Mn₃VTiZr(10-14) surface (space group R3m) by r2SCAN -> specific surface energy 2.1 J/m^2
NiFe₄Nb₂Zr(02-21) surface (space group R3m) by r2SCAN -> specific surface energy 2.4 J/m^2
MoIrO₆(10-2) surface (space group P2₁/c) by r2SCAN -> specific surface energy 0.6 J/m^2
carbon monoxide (CO) (space group Pnma), (010)-oriented surface by r2SCAN+rVV10 -> specific surface energy 0.1 J/m^2
SnHgS(10-1) surface (space group P2₁/m) by r2SCAN+rVV10 -> specific surface energy 0.2 J/m^2
ZnCs₂Ge₄S₁₀(112) surface (space group I-4) by r2SCAN (remark: perhaps lowered by a distortion) -> specific surface energy 0.2 J/m^2
BiLi₃O₄(100) surface (space group P4₂/mnm) by r2SCAN -> specific surface energy 0.7 J/m^2
barium tetrafluoroborate (Ba(BF₄)₂) (space group Fddd), (110)-oriented surface by r2SCAN (remark: perhaps lowered by a distortion) -> specific surface energy 0.2 J/m^2
SrHfS4 (space group P42/mmc), (103) surface by r2SCAN+rVV10 -> specific surface energy 0.4 J/m^2
TlKBr₄(111) surface (space group Pnma) by r2SCAN+rVV10 -> specific surface energy 0.2 J/m^2
PbAl2O4 (space group Ama2), (100) surface by r2SCAN -> specific surface energy 1.1 J/m^2
vanadia (V₂O₅) (space group Pnma), (001)-oriented surface by r2SCAN -> specific surface energy 0.1 J/m^2
In₂SrGe₆As₂(10-11) surface (space group P-3m1) by r2SCAN -> specific surface energy 0.7 J/m^2
Zn₃Hf(031) surface (space group Imma) by r2SCAN (remark: perhaps lowered by a distortion) -> specific surface energy 1.7 J/m^2
InMnCrTi₄Sb(112) surface (space group Pmm2) by r2SCAN -> specific surface energy 1.4 J/m^2
WBeN₂(10-14) surface (space group R3m) by r2SCAN (remark: may be polar) -> specific surface energy 2.9 J/m^2
AlCo₄La(041) surface (space group Cmmm) by r2SCAN -> specific surface energy 1.6 J/m^2
BiK₃O₄(010) surface (space group P2/c) by r2SCAN -> specific surface energy 0.4 J/m^2
AlMnTa(010) surface (space group Cmcm) by r2SCAN -> specific surface energy 2.4 J/m^2
Ni₂Co₅(112) surface (space group C2/m) by r2SCAN -> specific surface energy 2.3 J/m^2
As₉F(0001) surface (space group P3) by r2SCAN+rVV10 -> specific surface energy 0.0 J/m^2
AlMn₂Li(111) surface (space group F-43m) by r2SCAN -> specific surface energy 1.5 J/m^2
AlYB₄(011) surface (space group Pbam) by r2SCAN -> specific surface energy 2.2 J/m^2
Nb4SiC2 (space group Cmcm), (130) surface by r2SCAN -> specific surface energy 1.9 J/m^2